Calculated properties

Formula, System, Method, Remark, Result
CO/β-Si₃N₄(0001) adsorption system with site densities of 6.0 per nm² for OH and 6.0 per nm² for NH, "intact molecule, surface coverage 0.67 nm^-2", ωB97M-V//r²SCAN+rVV10, "not checked against measurements; the surface is metastable, as it has a lower form", E_ad (negative values indicate attraction to the surface) -0.19 eV
a-In-Ga-O (cation ratio In:Ga = 3:1), "In atom (bonded to 5 O; to 7 O without the defect; 3.68 Å from the defect) at interstitial H (charge -1; as H on metal; nearest metals Ga at 1.5 Å, In at 2.3 Å, In at 2.5 Å, In at 3.3 Å and Ga at 3.4 Å)", HSE06 on r²SCAN geometries, "such values missed their lab check, which had only other elements; a learned potential made the glass; usually not the lowest form at this charge; includes a lasting rearrangement of the glass", ¹¹⁵In quadrupole coupling C_Q (eQV_zz/h) -281 MHz
gas-phase reaction InMe2(iBu) → InMe2 + iBu, -, ωB97M-V//PBE0-D3(BJ), not checked against measurements, "bond strength as the dissociation enthalpy at T = 298 K 256.5 kJ/mol; reaction Gibbs energy, Δ_rG, at T = 298 K and p = 1 bar 201 kJ/mol; reaction Gibbs energy, Δ_rG, at T = 500 K and p = 1 bar 160 kJ/mol; reaction Gibbs energy, Δ_rG, at T = 700 K and p = 1 bar 120 kJ/mol"
4-layer stack of InSe in AbbA BccB CbbC BccB stacking, "bottom-up stacking notation, uppercase anions", HSE06 on r²SCAN+rVV10 geometries, not checked against measurements, computed electronic band gap 1.53 eV
isolated neutral He–Ta atom pair, "lowest electronic state found, classical scattering, repulsive part of the potential, vs. center-of-mass energy", scalar-relativistic ωB97M-V, not checked against measurements, σ_MT(E = 100 eV) 1.73 Å²; σ_MT(E = 300 eV) 0.897 Å²; σ_MT(E = 1000 eV) 0.385 Å²; σ_MT(E = 3000 eV) 0.155 Å²
an O vacancy with added H near the interface of amorphous SiO2 on amorphous InGaZnO4 (model 2), 2.1 Å into the amorphous InGaZnO4 from interface 2, HSE06, one site in one model; the passivant doesn't stay bonded at the defect; its depth differs with its charge, "total spin magnetic moment (q = +3) 0.00 Bohr magnetons; shortest bond length of the H atom, to O, charge state +3 0.997 Å; intrinsic atomic orbital (IAO) partial charge of H in charge state +3 0.36 e"
the gas-phase dissociative electron attachment e⁻ + YCl2I → YCl2 + I⁻, -, B2GP-PLYP-D3(BJ)//ωB97X-D3(BJ), not checked against measurements, thermochemical threshold E_th(0 K) 0.96 eV
amorphous InGaZnO₄ generated with a cooling rate of 3 K/ps, "Ga atom (bonded to 4 O; 1.85 Å from the defect) at an O vacancy (charge +2; the missing O was bonded to 2 Ga and 1 Zn; nearest metals Ga at 1.9 Å, Zn at 1.9 Å, Ga at 2.0 Å, Zn at 3.2 Å and Zn at 3.3 Å)", r2SCAN, "not checked against measurements; a learned potential made the glass; without the cell's charged background, about 0.2 eV higher per unit of positive charge; with the core hole its sign may differ", "Ga 1s binding energy shift in the initial-state approximation, relative to the Ga mean in the pristine film -0.02 eV; initial-state Ga 1s core-level binding energy shift relative to the same atom in the defect-free structure -0.07 eV"
gaseous BCl(NH3), name: amminechloroboron, ωB97M-V//ωB97X-D3(BJ), not checked against measurements, IP_vert 7.28 eV; first adiabatic ionization energy 6.64 eV
interfacial H in the Ir(111)/bcc-Ta(110) coincidence-lattice supercell, "solute coverage 1 atom per 0.77 nm², 6:5 coincidence cell, 19.5° rotation, Ta strained 0.8% and -1.3%", RPBE, "not checked against measurements; an idealized interface, with no sites tried inside the Ta", "solute trapping energy at the most stable trap site relative to an interstitial site in bulk Ir, negative if trapped -1.19 eV"
an extra Cu atom in amorphous Ti42C17N41, "relaxed from the largest voids, mean over sites", PBEsol on r²SCAN geometries, the same calculation in r2SCAN missed its lab check; a learned potential made the glass; single hops understate the barrier to diffusion, "minimum single-hop barrier 0.79 eV; insertion energy at the transition state of the easiest hop, with respect to bulk Cu 1.22 eV"
"(Ca, Sn)-codoped w-GaN with Ca on 25% and Sn on 25% of cation sites", "zero stress, one Ga₂₄Ca₁₂Sn₁₂N₄₈ special quasirandom structure (SQS)", r²SCAN+rVV10, -, mass density 5.380 g/cm^3
elementary step *AlCl + *H → *Al + *HCl over Ru(0001), -, harmonic transition-state theory on rev-vdW-DF2, this method missed its lab check on barriers; no saddle was found on the path, "log₁₀(k_1/s⁻¹), forward step, per site with θ = 1 for each adsorbed reactant, T = 200 °C -9.3; log₁₀(k_1/s⁻¹), forward step, per site with θ = 1 for each adsorbed reactant, T = 300 °C -5.1; log₁₀(k_1/s⁻¹), forward step, per site with θ = 1 for each adsorbed reactant, T = 400 °C -2.1; log10 of the reverse rate constant in s⁻¹ at 300 °C, per site at unit coverages 12.7"
adsorbed MoOBr₄ on Mo(110), -, r²SCAN+rVV10//rev-vdW-DF2, "the same calculation in rev-vdW-DF2 missed its lab check; some starts fell apart, so it may be short-lived", "adsorption energy, with more negative values meaning stronger binding -7.23 eV; formation energy w.r.t. Mo(s) + HBr(g) + H₂O(g) + H₂(g) -8.19 eV"
"Gd-doped layered hexagonal GaN (16.7% of cation sites, layers held flat)", "wz (0001) in-plane lattice, ε_∥ = -3%, 1 SQS, Ga₄₀Gd₈N₄₈", PBEsol, not checked against measurements, energy relative to the wurtzite film 508.7 meV per formula unit
amorphous SiO2 with 4.1 OH per nm², "MoOCl4 adsorbed on a full inhibitor layer of acetic acid (bound by AcOH + OH* → C2H3O2* + H2O; 3.4 per nm²), 1.45 nm² cell, gas at 10 Pa", transition-state theory on r²SCAN+rVV10, not checked against measurements; one patch of a glass that a learned potential made; the slab has a lower form; with estimated vibrations, "log10 θ_eq of the intact molecule at 400 °C, neglecting reactions -6.1"
elementary step CCHCH(O)CHC* + * → CCHCHO* + CHC* on Ir(111), -, RPBE//rev-vdW-DF2, not checked against measurements, ΔE of reaction with adsorbates at infinite separation -0.01 eV
"N2O adsorbed on Si(111), with one CH3 on each top Si atom", "coverage 0.87 per nm², reacted: CH3N2O (with CH3 from the surface, on Si)", HSE06-D3//r²SCAN+rVV10, not checked against measurements; other products may be lower, adsorption energy of the reacted state relative to the gas-phase molecule (negative if exothermic) -0.37 eV
O vacancy with added H near the interface of orthorhombic Hf0.5Zr0.5O2(100) on amorphous SiO2, depth into orthorhombic Hf₀.₅Zr₀.₅O₂ from interface 1: 0.7 Å, HSE06, one site in one model; the passivant doesn't stay bonded at the defect; its depth differs with its charge, "total spin magnetic moment (q = +3) 0.00 Bohr magnetons; shortest bond length of the H atom, to O, charge state +3 0.976 Å; intrinsic atomic orbital (IAO) partial charge of H in charge state +3 0.39 e"
reaction Ni(acac)2(g) + 2 SiH3N(CH3)2(g) → NiSi2(s) + 2 CH3C(O)CHCCH2(g) + 2 CH3NCH2(g) + 3 H2(g) + 2 H2O(g), acac: acetylacetonate, ωB97M-V with measured sublimation enthalpies and rev-vdW-DF2's formation energy of the solid, this method missed its lab check, reaction enthalpy ΔH at T = 298 K 4.41 eV
reaction Ti(CH3CH(CH3)O)4(g) + 2/3 Si3H8(g) → TiSi2(s) + 4 CH3C(CH3)O(g) + 14/3 H2(g), -, optB88-vdW//rev-vdW-DF2, "this method missed its lab check, putting depositions too far uphill", "electronic energy of reaction 5.62 eV; free energy of reaction, ΔG_r, at 200 °C and a partial pressure of 1 bar for each gas 0.20 eV; free energy of reaction, ΔG_r, at 300 °C and a partial pressure of 1 bar for each gas -0.76 eV; free energy of reaction, ΔG_r, at 400 °C and a partial pressure of 1 bar for each gas -1.72 eV"
polar orthorhombic (Pca21) ZrO₂ with Ti on 6.25% of the cation sites, "(111)-oriented film, ε = -1% (biaxial), one Zr₃₀Ti₂O₆₄ special quasirandom structure, monodomain, x1 along the long cell axis, x3 along P referenced to fluorite", r²SCAN+rVV10, not checked against measurements, piezoelectric coefficient e33 -2.06 C/m²; piezoelectric coefficient e31 -2.01 C/m²; piezoelectric coefficient e32 -2.28 C/m²; piezoelectric coefficient e15 -0.34 C/m²; piezoelectric coefficient e24 0.76 C/m²
monoclinic P21/c Hf₀.₂₅Zr₀.₇₅O₂ with uncompensated V_O on 6.25% of the O sites, "zero stress, one Zr₂₄Hf₈O₆₀ special quasirandom structure (SQS)", LDA, not checked against measurements, energy relative to the polar o-phase (Pca2_1) -28.9 meV per formula unit
a-HfO₂ with an OH site density of 6.7 sites/nm², "tetrakis(dimethylamido)hafnium adsorbed on a full inhibitor layer of butanethiol (bound by BuSH + OH* → C4H9S* + H2O; 3.3 per nm²), surface cell area 1.19 nm²", transition-state theory on ωB97M-V//r²SCAN+rVV10, not checked against measurements; one patch of a glass that a learned potential made; with estimated vibrations, activation energy of non-dissociative desorption at 250 °C (Arrhenius) 0.85 eV; decadic logarithm of the molecular desorption rate constant in s⁻¹ at 150 °C 8.9; decadic logarithm of the molecular desorption rate constant in s⁻¹ at 250 °C 10.9; decadic logarithm of the molecular desorption rate constant in s⁻¹ at 350 °C 12.2